{"compound": "Na₂LaSbS₄", "space_group": "C2, #5", "method": "r2SCAN+rVV10", "change of the mean refractive index with pressure [10⁻³ per GPa]": 38.22, "largest stress-optic coefficient [per TPa]": 47.07, "largest acousto-optic figure of merit for longitudinal sound [10⁻¹⁵ s³/kg]": 126.80, "largest Brillouin figure n⁷p²/ρv [10⁻⁹ m² s/kg]": 6040.3}
{"compound": "Al₄As₂S₃", "space_group": "Pna2₁, #33", "method": "HSE06 hybrid DFT", "theoretical least direct gap [eV]": 3.53}
{"compound": "MgBi₂", "space_group": "R3̄m, #166", "system": "without spin polarization", "method": "r2SCAN+rVV10", "volume [Å³/atom]": 31.8}
{"compound": "HfSn₃O₈", "space_group": "Pmmm, #47", "method": "r2SCAN meta-GGA", "density [g/cm³]": 7.50, "cohesive energy [eV/atom]": 5.58}
{"compound": "Li3NiIr5Zn", "space_group": "Cm", "system": "(100) surface, no spin", "method": "DFT (PBEsol)", "surface energy [J/m2]": 1.77}
{"compound": "Tl2Ta3NbO11", "space_group": "C2221", "method": "r2SCAN with the gap of HSE06, with independent particles", "film's extinction coefficient k at 532 nm": 0.00, "film's refractive index n at 532 nm": 2.71}
{"compound": "SrMg₂N₂", "space_group": "P6₃/mmc, #194", "method": "HSE06 hybrid DFT", "theoretical band gap [eV]": 2.58}
{"compound": "SnS", "space_group": "Ama2, #40", "experimental value": "SnS (Pnma): band gap = 1.1 eV", "method": "r2SCAN+rVV10", "theoretical band gap [eV]": 0.42}